Computed values

formula, case, method, remark, result
adsorbed H₂O₂ on a fluorinated monoclinic HfO₂ (-111) surface carrying 18.3 F atoms per nm², "coverage 0.76 per nm², intact", r2SCAN+rVV10, "the surface is metastable, as it has a lower form; a bond of the surface opens", "Q_Bader(adsorbate), net 0.07 e; vacuum level shift upon adsorption -0.38 eV"
"aniline adsorbed on hydroxylated bixbyite Y2O3(111), with 3.1 bridging OH per nm²", "coverage 0.52 per nm², intact", r2SCAN+rVV10, a bond of the surface opens, "Q_Bader(adsorbate), net -0.03 e; vacuum level shift upon adsorption 0.00 eV"
"GaEt3 adsorbed on Si(100)-(2×1), with one F on each dimer atom", "coverage 0.85 per nm², intact", r2SCAN+rVV10, "at best metastable, as a reacted form is lower in r2SCAN+rVV10", "Q_Bader(adsorbate), net 0.06 e; vacuum level shift upon adsorption -0.20 eV"
EtNH2 adsorbed on bare Cu(111), "coverage 1.14 per nm², intact", r2SCAN+rVV10, -, "Q_Bader(adsorbate), net 0.08 e; ΔΦ_ads -1.21 eV"
Ru(CH3NC(CH3)NCH2) adsorbed on Ru/Si-terminated CsCl-type RuSi(110), -, rev-vdW-DF2, -, adsorbate net charge from Bader charge analysis -0.82 e; ΔΦ_ads at an area of 0.97 nm² per adsorbate -1.42 eV; highest harmonic vibrational frequency of the adsorbate 3065 cm^-1
Mo(CO)6 adsorbed on amorphous SiO2 with 4.1 F per nm², "coverage 0.69 per nm², intact", r2SCAN+rVV10, "one small patch, and a learned potential made the glass; the surface is metastable, as it has a lower form", "Q_Bader(adsorbate), net 0.00 e; vacuum level shift upon adsorption -0.06 eV"
"Co(CO)₃(NO)-adsorbed hydroxylated m-ZrO₂ (-111) surface, 4.5 bridging OH groups/nm²", "coverage 0.75 per nm², intact", r2SCAN+rVV10, -, "Q_Bader(adsorbate), net -0.03 e; vacuum level shift upon adsorption -0.25 eV"
"CH₃F on NH-covered TiN(111) (θ = 1 ML NH, next-layer N sites)", "coverage 1.08 per nm², intact", r2SCAN+rVV10, an idealized termination, "Q_Bader(adsorbate), net -0.01 e; ΔΦ_ads -0.12 eV"